Simulation summary

compound & case & functional & remark & result \\
\hline
chlorine incorporated in place of oxygen in the amorphous InGaZnO4 network & original local environment of the O site: 1 Ga at 1.90 Å, 1 Zn at 2.13 Å, 2 In at 2.18 and 2.25 Å & DD-PBE0 & a learned potential made the glass; not checked against measurements; one site in one model; includes a lasting rearrangement of the glass & reaction energy of filling the O vacancy (negative if favourable) (from ½Cl2, charge 0 when empty and +1 when filled, Fermi level at the conduction band minimum) -1.83 eV; reaction energy of filling the O vacancy (negative if favourable) (from ½Cl2, charge +2 when empty and +1 when filled, Fermi level at the conduction band minimum) -2.70 eV \\
one F atom replacing one O atom in amorphous In-Ga-Zn oxide (In:Ga:Zn atomic ratio 2:1:2) & O site with Zn–O = 1.98 Å and In–O = 2.08, 2.09 Å before defect formation & HSE06 (relaxed in HSE06) & a learned potential made the glass; not checked against measurements; one site in one model & reaction energy of filling the O vacancy (negative if favourable) (from ½F2, charge 0 when empty and +1 when filled, Fermi level at the conduction band minimum) -4.42 eV; reaction energy of filling the O vacancy (negative if favourable) (from ½F2, charge +2 when empty and +1 when filled, Fermi level at the conduction band minimum) -4.32 eV \\
N_O defect in a-In-Ga-O (In/Ga = 1/1) & at an O site originally bonded to Ga at 1.82 Å, In at 2.03 Å, Ga at 2.11 Å & HSE06 & a learned potential made the glass; not checked against measurements, and a related check on crystals missed; one site in one model; includes a lasting rearrangement of the glass & reaction energy of filling the O vacancy (negative if favourable) (from ½N2, charge 0 when empty and -1 when filled, Fermi level at the conduction band minimum) 0.84 eV; reaction energy of filling the O vacancy (negative if favourable) (from ½N2, charge +2 when empty and -1 when filled, Fermi level at the conduction band minimum) -0.85 eV \\
one N atom replacing one O atom in amorphous In-Ga-Zn oxide (In:Ga:Zn atomic ratio 10:1:1) & original O-site coordination: 1 Zn + 3 In at 2.03, 2.13, 2.16 and 2.37 Å, respectively & HSE06 (relaxed in HSE06) & a learned potential made the glass; not checked against measurements, and a related check on crystals missed; one site in one model & reaction energy of filling the O vacancy (negative if favourable) (from ½N2, charge 0 when empty and -1 when filled, Fermi level at the conduction band minimum) 0.92 eV; reaction energy of filling the O vacancy (negative if favourable) (from ½N2, charge +2 when empty and -1 when filled, Fermi level at the conduction band minimum) 1.38 eV \\
one N atom replacing one O atom in amorphous In-Ga-Zn oxide (In:Ga:Zn atomic ratio 2:3:1) & in place of an O atom that was bonded to two Ga (1.86, 2.06 Å) and two In (2.20, 2.23 Å) & DD-PBE0 & a learned potential made the glass; not checked against measurements, and a related check on crystals missed; one site in one model & reaction energy of filling the O vacancy (negative if favourable) (from ½N2, charge 0 when empty and -1 when filled, Fermi level at the conduction band minimum) -1.27 eV; reaction energy of filling the O vacancy (negative if favourable) (from ½N2, charge +2 when empty and -1 when filled, Fermi level at the conduction band minimum) -2.58 eV \\
one N atom replacing one O atom in amorphous In-Ga-Zn oxide (In:Ga:Zn atomic ratio 2:1:1) & original O-site coordination: 1 Zn + 3 In at 1.98, 2.07, 2.15 and 2.28 Å, respectively & DD-PBE0 & a learned potential made the glass; not checked against measurements, and a related check on crystals missed; one site in one model & reaction energy of filling the O vacancy (negative if favourable) (from ½N2, charge 0 when empty and -1 when filled, Fermi level at the conduction band minimum) 0.91 eV; reaction energy of filling the O vacancy (negative if favourable) (from ½N2, charge +2 when empty and -1 when filled, Fermi level at the conduction band minimum) -0.14 eV \\
Cl_O defect in a-Ga-Zn-O (Ga/Zn = 1/2) & in place of an O atom that was bonded to four Zn atoms at 1.90, 1.92, 1.95 and 2.04 Å & HISS & a learned potential made the glass; not checked against measurements; one site in one model; includes a lasting rearrangement of the glass & reaction energy of filling the O vacancy (negative if favourable) (from ½Cl2, charge 0 when empty and +1 when filled, Fermi level at the conduction band minimum) -1.42 eV; reaction energy of filling the O vacancy (negative if favourable) (from ½Cl2, charge +2 when empty and +1 when filled, Fermi level at the conduction band minimum) -2.74 eV \\
Cl_O defect in a-In-Zn-O (In/Zn = 1/5) & in place of an O atom that was bonded to two Zn (2.00, 2.11 Å) and two In (2.15, 2.21 Å) & HSE06 & a learned potential made the glass; not checked against measurements; one site in one model & reaction energy of filling the O vacancy (negative if favourable) (from ½Cl2, charge 0 when empty and +1 when filled, Fermi level at the conduction band minimum) -1.99 eV; reaction energy of filling the O vacancy (negative if favourable) (from ½Cl2, charge +2 when empty and +1 when filled, Fermi level at the conduction band minimum) -1.59 eV \\